When randomly placed O atoms on C sites in WC in P-6m2 (5.9 per 100 lattice sites, or 12% of the C sites) is calculated with PBEsol, the density ρ is 15.8 g/cc and the volumetric strain with respect to the ideal crystal with an equal number of sites (error bar of at least 0.5 percentage points) is 0.0 %.
We ran r2SCAN+rVV10 on m-Hf<sub>0.5</sub>Zr<sub>0.5</sub>O<sub>2</sub> (P21/c) (stress-free, one quasi-random Hf16Zr16O64 cell) and found that its density ρ is 8.000 g/cc and its effective polar vibrational mode frequency is 348 cm⁻¹.
When solid Ga2(dmae)2Cl4 (molecular crystal, space group P21/c, 2 formula units per primitive cell) is calculated with rev-vdW-DF2, the density ρ is 1.834 g/cc, the lattice parameter along the unique axis is 10.243 Å and the wavenumber of the softest optical mode at Γ is 25 cm⁻¹.
When wurtzite AlN with 8.33% La on the cation sublattice ((0001) film at +3% biaxial strain, one quasi-random Al44La4N48 cell) is calculated with r2SCAN+rVV10, the density ρ is 3.619 g/cc, the effective polar phonon frequency (⊥ c) is 547 cm⁻¹ and the c-axis effective polar phonon wavenumber is 498 cm⁻¹.
When randomly placed Mo atoms on Ta sites in ditantalum nitride (Ta<sub>2</sub>N) in P-3m1 (3.0 per 100 lattice sites, or 5% of the Ta sites) is calculated with PBEsol, the density ρ is 15.5 g/cc and the volumetric strain with respect to the ideal crystal with an equal number of sites (error bar of at least 0.5 percentage points) is -0.4 %.
We ran r2SCAN+rVV10 on In/Lu co-substituted wurtzite AlN with cation-site fractions of 4.17% In and 4.17% Lu (stress-free, one quasi-random Al44In2Lu2N48 cell) and found that its density ρ is 3.917 g/cc, its effective polar phonon frequency (⊥ c) is 653 cm⁻¹ and its c-axis effective polar phonon wavenumber is 593 cm⁻¹.
We ran r2SCAN+rVV10 on m-HfO<sub>2</sub> (P21/c) (clamped to the polar phase's (001) plane at -3% biaxial strain, in its own lowest orientation) and found that its density ρ is 10.624 g/cc and its effective polar vibrational mode frequency is 371 cm⁻¹.
When calcium-doped HfO<sub>2</sub> in the polar Pca2_1 phase, Ca on 3.12% of cation sites with compensating V_O on 1.56% of O sites ((111) film at -1% biaxial strain, one quasi-random Hf31CaO63 cell) is calculated with r2SCAN+rVV10, the density ρ is 10.378 g/cc and the effective polar vibrational mode frequency is 315 cm⁻¹.
We ran r2SCAN+rVV10 on yttrium-doped Hf<sub>0.5</sub>Zr<sub>0.5</sub>O<sub>2</sub> in the polar Pca2_1 phase, Y on 6.25% of cation sites with compensating V_O on 1.56% of O sites (stress-free, one quasi-random Hf15Zr15Y2O63 cell) and found that its density ρ is 8.018 g/cc and its effective polar vibrational mode frequency is 304 cm⁻¹.
When wurtzite AlN with Mg on 12.5% of the cation sites and Zr on 12.5% of the cation sites, with the dopants filling whole columns along c (stress-free, Al36Mg6Zr6N48 cell) is calculated with r2SCAN+rVV10, the density ρ is 3.621 g/cc, the effective polar phonon frequency (⊥ c) is 627 cm⁻¹ and the c-axis effective polar phonon wavenumber is 502 cm⁻¹.
When randomly placed Ta atoms on Si sites in ditantalum silicide (Ta<sub>2</sub>Si) in I4/mcm (6.2 per 100 lattice sites, or 19% of the Si sites) is calculated with PBEsol (remark: many defects may have changed form on relaxing), the density ρ is 14.2 g/cc and the volumetric strain with respect to the ideal crystal with an equal number of sites (error bar of at least 0.5 percentage points) is 3.4 %.
We ran r2SCAN+rVV10 on wurtzite Al<sub>0.83</sub>Sc<sub>0.17</sub>N with 4.17% In on the cation sublattice (stress-free, one quasi-random Al38Sc8In2N48 cell) and found that its density ρ is 3.552 g/cc, its effective polar phonon frequency (⊥ c) is 631 cm⁻¹ and its c-axis effective polar phonon wavenumber is 550 cm⁻¹.